Calculated properties

Calculations on Si at the Y position in cubic Y$_{2}$O$_{3}$ (space group Ia$\bar{3}$, no. 206) (charge +2, spin 1/2, on the Y site with 6 O at a mean 2.28 Å, about C1 symmetry, nucleus: O with 1 Si at 1.68 Å and 3 Y at 2.48 to 2.78 Å, 2.75 Å from the atom with the most spin) with r²SCAN on HSE06 geometries yield a ¹⁷O quadrupolar coupling constant C$_{Q}$ of -3.53 MHz and a N↑ − N↓ in the atom's Voronoi cell of 0.072 electrons.
With r²SCAN on HSE06 geometries, we obtain for a pair made of a H interstitial defect and In at the Hf position in monoclinic HfO$_{2}$ (space group P2$_{1}$/c, no. 14) (charge +1, spin 1/2, about C1 symmetry, nucleus: O with 2 Hf at 2.06 to 2.09 Å and 1 In at 2.07 Å, 2.72 Å from the atom with the most spin) a ¹⁷O quadrupolar coupling constant C$_{Q}$ of -2.67 MHz and a N↑ − N↓ in the atom's Voronoi cell of 0.035 electrons.
With DD-PBE0 on HSE06 geometries, we obtain for Os at the Al position in alpha-Al$_{2}$O$_{3}$ (charge +2, spin 3/2, about C3 symmetry, nucleus: O with 3 Al at 1.92 to 2.11 Å and 1 Os at 1.96 Å, 1.96 Å from the atom with the most spin, mean of 3 alike) (remark: the sign means little, as η is near 1) a ¹⁷O quadrupolar coupling constant C$_{Q}$ of -3.48 MHz.
With r²SCAN on HSE06 geometries, we obtain for Ge on Si's site next to Mg on Si's site in α-quartz SiO2 (space group P3221) (charge -1, spin 1/2, about C1 symmetry, nucleus: O with 1 Ge at 1.74 Å and 1 Mg at 1.97 Å, with the most spin) (remark: HSE06, which gave the structure, may spread the hole too far) a ¹⁷O quadrupolar coupling constant C$_{Q}$ of 8.28 MHz and a N↑ − N↓ in the atom's Voronoi cell of 0.498 electrons.
With r²SCAN on HSE06 geometries, we obtain for a pair made of Mg at the Ga position and Mg at the Ga position in β-Ga$_{2}$O$_{3}$ (space group C2/m, no. 12) (charge +1, spin 3/2, on the Ga site with 6 O at a mean 2.00 Å and the Ga site with 6 O at a mean 2.00 Å, about C1 symmetry, nucleus: O with 3 Ga at 1.89 to 2.01 Å, 4.05 Å from the atom with the most spin) a ¹⁷O quadrupolar coupling constant C$_{Q}$ of -0.54 MHz and a N↑ − N↓ in the atom's Voronoi cell of 0.296 electrons.
Calculations on a pair made of a Mg vacancy defect and F at the O position in B1 MgO (charge +1, spin 1, about Cs symmetry, nucleus: O with 5 Mg at 2.13 to 2.24 Å, 2.96 Å from the atom with the most spin) with r²SCAN on HSE06 geometries (remark: HSE06, which gave the structure, may spread the hole too far) yield a ¹⁷O quadrupolar coupling constant C$_{Q}$ of -10.1 MHz and a N↑ − N↓ in the atom's Voronoi cell of 0.569 electrons.
With r²SCAN on HSE06 geometries, we obtain for Ga on Hf's site next to N on O's site in HfZrO4 (space group Pc) (polar orthorhombic phase, Hf and Zr in alternate (001) planes, charge +1, spin 1/2, on the O site with 2 Hf and 1 Zr at a mean 2.11 Å, about C1 symmetry, nucleus: O with 1 N at 1.38 Å, 1 Hf at 2.14 Å and 1 Zr at 2.31 Å, 1.38 Å from the atom with the most spin) a ¹⁷O quadrupolar coupling constant C$_{Q}$ of -11.9 MHz and a N↑ − N↓ in the atom's Voronoi cell of 0.123 electrons.
Calculations on Ta at the Ti position in rutile (TiO$_{2}$) (charge 0, spin 1/2, about C2v symmetry, nucleus: O with 3 Ti at 1.86 to 2.03 Å, 2.03 Å from the atom with the most spin, mean of 2 alike, the higher in isotropic coupling's size of 2 such) with PBEsol on HSE06 geometries (remark: the defect's images may have set the spin's place; the sign means little, as η is near 1) yield a ¹⁷O quadrupolar coupling constant C$_{Q}$ of 0.89 MHz.
With PBEsol on HSE06 geometries, we obtain for Pt at the Ge position in rutile GeO$_{2}$ (charge +1, spin 1/2, about D2h symmetry, nucleus: O with 1 Pt at 1.91 Å and 2 Ge at 1.92 Å, 1.91 Å from the atom with the most spin, mean of 2 alike) (remark: the sign means little, as η is near 1) a ¹⁷O quadrupolar coupling constant C$_{Q}$ of 6.83 MHz.
With r²SCAN on HSE06 geometries, we obtain for Ga at the Zr position in monoclinic ZrO$_{2}$ (charge +2, spin 3/2, about C1 symmetry, nucleus: O with 3 Zr at 2.18 to 2.24 Å, 2.62 Å from the atom with the most spin) (remark: a lower, rearranged state exists) a ¹⁷O quadrupolar coupling constant C$_{Q}$ of -11.6 MHz and a N↑ − N↓ in the atom's Voronoi cell of 0.708 electrons.
With HSE06, we obtain for a pair made of interstitial O and Ga at the In position in bixbyite In$_{2}$O$_{3}$ (charge +1, spin 1/2, on the In site with 6 O at a mean 2.19 Å, about C1 symmetry, nucleus: O with 1 Ga at 1.96 Å and 3 In at 2.18 to 2.29 Å, 2.57 Å from the atom with the most spin) (remark: the sign means little, as η is near 1) a ¹⁷O quadrupolar coupling constant C$_{Q}$ of 2.15 MHz and an EFG asymmetry (V$_{xx}$ − V$_{yy}$)/V$_{zz}$ of 0.96.
With r²SCAN on HSE06 geometries, we obtain for Ti at the Hf position in hafnon (HfSiO$_{4}$) (charge -2, spin 1, about Cs symmetry, nucleus: O with 1 Si at 1.59 Å, 1 Hf at 2.00 Å and 1 Ti at 2.71 Å, 2.71 Å from the atom with the most spin) a ¹⁷O quadrupolar coupling constant C$_{Q}$ of -3.45 MHz and a N↑ − N↓ in the atom's Voronoi cell of 0.029 electrons.